Formula  Space group  System  Method  Remark  Result
Ta  Im-3m  randomly placed Ti atoms on Ta sites, 6.0 per 100 lattice sites  LDA on PBEsol geometries  -  electronic density of states at the Fermi energy, N(E$_{F}$) 1.3 states/(eV atom)
clean Cu(100)  -  surface Cu atom (bonded to 8 Cu, and to Cl of the adsorbate; level with the adsorbate-free surface's top heavy atom; one of 4 alike) beside the adsorbed product of the step SiH2Cl2 → SiH2Cl* + Cl*, adsorbed at an areal density of 0.99/nm²  r²SCAN ΔSCF on r²SCAN+rVV10 geometries  its lab check passed, but had no case like this; the product may have lower forms  Cu 2p3/2 BE (vs. E$_{F}$, one-point calibration to experiment) 932.52 eV; Cu 2p3/2 binding energy shift relative to the substrate peak -0.28 eV; initial-state component of the Cu 2p3/2 binding energy shift with respect to the substrate line -0.59 eV; core-hole screening contribution to the Cu 2p3/2 BE shift relative to the substrate signal 0.31 eV
clean Ti(0001)  -  ordered monolayer of the thiol C12H26S (R-SH → RS* + ½ H2, R = dodecyl), packing density 4.49 molecules/nm², 1 per supercell  BEEF-vdW on rev-vdW-DF2 geometries  not checked against measurements; r2SCAN+rVV10's magnetism here may be an artefact; without spin, though the layer may be magnetic  reaction energy per molecule relative to the uncoated surface and gas-phase molecules (negative = favorable) -3.14 eV
clean Ir(111)  -  surface Ir atom (bonded to 9 Ir, and to C of the adsorbate; 0.1 Å above the adsorbate-free surface's top heavy atom) beside reacted MgCp2 (split into C5H5Mg (on Ir) and C5H5 (on Ir)), adsorbed at an areal density of 0.98/nm²  r²SCAN on r²SCAN+rVV10 geometries  other products may be lower  ground-state q$_{Bader}$(Ir) 0.07 e; Bader charge of Ir with the core hole (hole charge included) -0.10 e